[Zn(H2O)6]²⁺ + C4H4O6²⁻ = [Zn(C4H4O6)(H2O)5] + H2O (aqueous), ligand, in any protonation state: L-tartrate by ωB97M-V/SMD//B3LYP-D4 with no outer waters (remark: this method missed its lab check; the method's mean absolute error on like measurements is 8.1 log units) => binding constant expressed as log10 K at 25 °C 8.5, ΔrG° at 25 °C -48.6 kJ/mol
the aqueous equilibrium [Sr(H2O)9]²⁺ + NH2OH ⇌ [Sr(NH2OH)(H2O)7]²⁺ + 2 H2O, ligand, in any protonation state: hydroxylamine by ωB97M-V/C-PCM//B3LYP-D4 with no outer waters (remark: the same calculation in ωB97M-V/SMD missed its lab check) => binding constant expressed as log10 K at 25 °C -1.8
[Mo(H2O)6]³⁺(aq) + Cl⁻(aq) ⇌ [MoCl(H2O)5]²⁺(aq) + H2O by ωB97M-V/SMD//B3LYP-D4 with 12 explicit outer waters (remark: this method missed its lab check; the method's mean absolute error on like measurements is 1.8 log units) => binding constant expressed as log10 K at 25 °C 2.4, ΔrG° at 25 °C -13.5 kJ/mol
the aqueous equilibrium [ZrF6]²⁻ + F⁻ ⇌ [ZrF7]³⁻ by ωB97M-V/SMD//B3LYP-D4 with 12 explicit outer waters (remark: this method missed its lab check; the method's mean absolute error on like measurements is 1.8 log units) => binding constant expressed as log10 K at 25 °C -4.3, ΔrG° at 25 °C 24.4 kJ/mol
[Cu(CH2N5)(H2O)5]⁺(aq) + CH2N5⁻(aq) ⇌ [Cu(CH2N5)2(H2O)3](aq) + 2 H2O, ligand, in any protonation state: 5-aminotetrazolate by PBE0-D3(BJ)/SMD//B3LYP-D4 with 12 explicit outer waters (remark: the same calculation in ωB97M-V/SMD missed its lab check; the method's mean absolute error on like measurements is 2.2 log units; a structure keeps a stray imaginary mode) => binding constant expressed as log10 K at 25 °C 4.3
binding of the C2H3O2⁻ anion to [Ru(H2O)6]²⁺ yielding [Ru(C2H3O2)(H2O)5]⁺ + H2O in water, ligand, in any protonation state: acetate by DLPNO-CCSD(T)/CBS//B3LYP-D4 plus ωB97M-V/SMD solvation with no outer waters (remark: the same calculation in ωB97M-V/SMD missed its lab check; the method's mean absolute error on like measurements is 9.5 log units) => binding constant expressed as log10 K at 25 °C 8.8
substitution of H2O in [Pt(H2O)4]²⁺ by Cl⁻ to give [PtCl(H2O)3]⁺ in water by PBE0-D3(BJ)/SMD//B3LYP-D4 with no outer waters (remark: the same calculation in ωB97M-V/SMD missed its lab check; the method's mean absolute error on like measurements is 8.8 log units) => binding constant expressed as log10 K at 25 °C 18.4
the aqueous equilibrium [Ru(NO3)(H2O)5]²⁺ + NO3⁻ ⇌ [Ru(NO3)2(H2O)4]⁺ + H2O, ligand, in any protonation state: nitrate by PBE0-D3(BJ)/SMD//B3LYP-D4 with 12 explicit outer waters (remark: the same calculation in ωB97M-V/SMD missed its lab check; the method's mean absolute error on like measurements is 2.2 log units) => binding constant expressed as log10 K at 25 °C -1.7
binding of the HO2⁻ anion to [Sc(HO2)(H2O)5]²⁺ yielding [Sc(HO2)2(H2O)4]⁺ + H2O in water, ligand, in any protonation state: peroxide by PBE0-D3(BJ)/SMD//B3LYP-D4 with no outer waters (remark: the same calculation in ωB97M-V/SMD missed its lab check; the method's mean absolute error on like measurements is 8.8 log units) => binding constant expressed as log10 K at 25 °C 14.9
formation of [RuF4(H2O)2]⁻ from [RuF3(H2O)3] and F⁻ in water with release of H2O by PBE0-D3(BJ)/SMD//B3LYP-D4 with no outer waters (remark: the same calculation in ωB97M-V/SMD missed its lab check; the method's mean absolute error on like measurements is 8.8 log units) => binding constant expressed as log10 K at 25 °C 12.3
[Al(H2O)6]^3+ + CH4N2O <=> [Al(CH4N2O)(H2O)5]^3+ + H2O (aqueous), ligand, in any protonation state: urea by ωB97M-V/SMD//B3LYP-D4 with no outer waters (remark: this method missed its lab check; the method's mean absolute error on like measurements is 8.1 log units) => binding constant expressed as log10 K at 25 °C 2.9, ΔrG° at 25 °C -16.8 kJ/mol
reaction of [In(H2O)6]³⁺ with C2H3O2⁻ in water to give [In(C2H3O2)(H2O)5]²⁺ and H2O, ligand, in any protonation state: acetate by LC-ωPBE-D3(BJ)/SMD//B3LYP-D4 with no outer waters (remark: the same calculation in ωB97M-V/SMD missed its lab check; the method's mean absolute error on like measurements is 8.8 log units) => binding constant expressed as log10 K at 25 °C 12.6
[ScF5(H2O)]2- + F- = [ScF6]3- + H2O (aqueous) by r2SCAN-D4/SMD//B3LYP-D4 with no outer waters (remark: the same calculation in ωB97M-V/SMD missed its lab check; the method's mean absolute error on like measurements is 8.8 log units) => binding constant expressed as log10 K at 25 °C 7.9
formation of [Fe(NH3)4(H2O)2]²⁺ from [Fe(NH3)3(H2O)3]²⁺ and NH3 in aqueous solution with release of H2O by PBE0-D3(BJ)/SMD//B3LYP-D4 with 12 explicit outer waters (remark: the same calculation in ωB97M-V/SMD missed its lab check; the method's mean absolute error on like measurements is 2.2 log units; a species may have a lower form) => binding constant expressed as log10 K at 25 °C 2.1
[Ir(H2O)6]³⁺(aq) + Cl⁻(aq) ⇌ [IrCl(H2O)5]²⁺(aq) + H2O by r2SCAN-D4/SMD//B3LYP-D4 with no outer waters (remark: the same calculation in ωB97M-V/SMD missed its lab check; the method's mean absolute error on like measurements is 8.8 log units; a structure keeps a stray imaginary mode) => binding constant expressed as log10 K at 25 °C 17.6
complex formation in water (H3SiO4⁻ + [Sc(H2O)7]³⁺ ⇌ [Sc(H3SiO4)(H2O)5]²⁺ + 2 H2O), ligand, in any protonation state: silicate by ωB97M-V/SMD//B3LYP-D4 with 12 explicit outer waters (remark: this method missed its lab check; the method's mean absolute error on like measurements is 1.8 log units) => binding constant expressed as log10 K at 25 °C 7.5, ΔrG° at 25 °C -42.9 kJ/mol
the aqueous equilibrium [NbF5(H2O)2] + F⁻ ⇌ [NbF6(H2O)]⁻ + H2O by PBE0-D3(BJ)/SMD//B3LYP-D4 with 12 explicit outer waters (remark: the same calculation in ωB97M-V/SMD missed its lab check; the method's mean absolute error on like measurements is 2.2 log units) => binding constant expressed as log10 K at 25 °C 4.1
[Ru(H2O)6]^3+ + NH2OH <=> [Ru(NH2OH)(H2O)5]^3+ + H2O (aqueous), ligand, in any protonation state: hydroxylamine by r2SCAN-D4/SMD//B3LYP-D4 with 12 explicit outer waters (remark: the same calculation in ωB97M-V/SMD missed its lab check; the method's mean absolute error on like measurements is 1.9 log units) => binding constant expressed as log10 K at 25 °C 8.6
aqueous equilibrium [Ru(H2O)6]³⁺ + C6H6NO6³⁻ ⇌ [Ru(C6H6NO6)(H2O)2] + 4 H2O, ligand, in any protonation state: nitrilotriacetate by r2SCAN-D4/SMD//B3LYP-D4 with 12 explicit outer waters (remark: the same calculation in ωB97M-V/SMD missed its lab check; the method's mean absolute error on like measurements is 1.9 log units) => binding constant expressed as log10 K at 25 °C 29.7
ligand substitution [Fe(H2O)6]³⁺ + SO3²⁻ → [Fe(SO3)(H2O)5]⁺ + H2O in water, ligand, in any protonation state: sulfite by r2SCAN-D4/SMD//B3LYP-D4 with 12 explicit outer waters (remark: the same calculation in ωB97M-V/SMD missed its lab check; the method's mean absolute error on like measurements is 1.9 log units) => binding constant expressed as log10 K at 25 °C 11.6
formation of [Cu(C3H4N2)(H2O)5]²⁺ from [Cu(H2O)6]²⁺ and C3H4N2 in aqueous solution with release of H2O, ligand, in any protonation state: pyrazole by PBE0-D3(BJ)/SMD//B3LYP-D4 with 12 explicit outer waters (remark: the same calculation in ωB97M-V/SMD missed its lab check; the method's mean absolute error on like measurements is 2.2 log units) => binding constant expressed as log10 K at 25 °C 4.4
[Cu(H2O)4]⁺(aq) + C3H3N2⁻(aq) ⇌ [Cu(C3H4N2)(OH)](aq) + 3 H2O, ligand, in any protonation state: imidazole by LC-ωPBE-D3(BJ)/SMD//B3LYP-D4 with no outer waters (remark: the same calculation in ωB97M-V/SMD missed its lab check; the method's mean absolute error on like measurements is 8.8 log units) => binding constant expressed as log10 K at 25 °C 22.1
ligand exchange [Cu(H2O)4]⁺ + C2H3N → [Cu(C2H3N)(H2O)3]⁺ + H2O in water, ligand, in any protonation state: acetonitrile by ωB97M-V/SMD//B3LYP-D4 with no outer waters (remark: this method missed its lab check; the method's mean absolute error on like measurements is 8.1 log units) => binding constant expressed as log10 K at 25 °C 3.8, ΔrG° at 25 °C -21.7 kJ/mol
the aqueous equilibrium [Ni(H2O)6]²⁺ + C2H4N4 ⇌ [Ni(C2H4N4)(H2O)5]²⁺ + H2O, ligand, in any protonation state: 3-amino-1,2,4-triazole by ωB97M-V/SMD//B3LYP-D4 with no outer waters (remark: this method missed its lab check; the method's mean absolute error on like measurements is 8.1 log units) => binding constant expressed as log10 K at 25 °C 3.6, ΔrG° at 25 °C -20.6 kJ/mol
the aqueous equilibrium [TiCl(H2O)5]³⁺ + Cl⁻ ⇌ [TiCl2(H2O)4]²⁺ + H2O by PBE0-D3(BJ)/SMD//B3LYP-D4 with 12 explicit outer waters (remark: the same calculation in ωB97M-V/SMD missed its lab check; the method's mean absolute error on like measurements is 2.2 log units) => binding constant expressed as log10 K at 25 °C -4.5
ligand exchange [Au(CH4N2S)(H2O)]⁺ + CH4N2S → [Au(CH4N2S)2]⁺ + H2O in water, ligand, in any protonation state: thiourea by ωB97M-V/SMD//B3LYP-D4 with no outer waters (remark: this method missed its lab check; the method's mean absolute error on like measurements is 8.1 log units) => binding constant expressed as log10 K at 25 °C 12.9, ΔrG° at 25 °C -73.7 kJ/mol
aqueous-phase ligand substitution [CeF2(H2O)6]⁺ + F⁻ → [CeF3(H2O)3] + 3 H2O by ωB97M-V/C-PCM//B3LYP-D4 with no outer waters (remark: the same calculation in ωB97M-V/SMD missed its lab check) => binding constant expressed as log10 K at 25 °C 12.3
aqueous-phase conversion of [Co(H2O)6]³⁺ to [Co(C2O4)(H2O)4]⁺ by uptake of C2O4²⁻ and loss of 2 H2O, ligand, in any protonation state: oxalate by ωB97M-V/SMD//B3LYP-D4 with 12 explicit outer waters (remark: this method missed its lab check; the method's mean absolute error on like measurements is 1.8 log units) => binding constant expressed as log10 K at 25 °C 14.0, ΔrG° at 25 °C -80.0 kJ/mol
reaction of [Ga(H2O)6]³⁺ with H2PO2⁻ in water to give [Ga(H2PO2)(H2O)5]²⁺ and H2O, ligand, in any protonation state: hypophosphite by r2SCAN-D4/SMD//B3LYP-D4 with no outer waters (remark: the same calculation in ωB97M-V/SMD missed its lab check; the method's mean absolute error on like measurements is 8.8 log units) => binding constant expressed as log10 K at 25 °C 13.0
reaction of [Co(H2O)6]³⁺ with C2H3O2⁻ in water to give [Co(C2H3O2)(H2O)5]²⁺ and H2O, ligand, in any protonation state: acetate by ωB97M-V/SMD//B3LYP-D4 with no outer waters (remark: this method missed its lab check; the method's mean absolute error on like measurements is 8.1 log units) => binding constant expressed as log10 K at 25 °C 17.3, ΔrG° at 25 °C -98.8 kJ/mol
aqueous equilibrium [Ce(H2O)8]³⁺ + C3H2O4²⁻ ⇌ [Ce(C3H2O4)(H2O)8]⁺, ligand, in any protonation state: malonate by LC-ωPBE-D3(BJ)/SMD//B3LYP-D4 with no outer waters (remark: the same calculation in ωB97M-V/SMD missed its lab check; the method's mean absolute error on like measurements is 8.8 log units) => binding constant expressed as log10 K at 25 °C 9.5
ligand exchange [Co(H2O)6]²⁺ + C4H4O6²⁻ ⇄ [Co(C4H4O6)(H2O)3]⁰ + 3 H2O in aqueous medium, ligand, in any protonation state: L-tartrate by PBE0-D3(BJ)/SMD//B3LYP-D4 with 12 explicit outer waters (remark: the same calculation in ωB97M-V/SMD missed its lab check; the method's mean absolute error on like measurements is 2.2 log units) => binding constant expressed as log10 K at 25 °C 8.1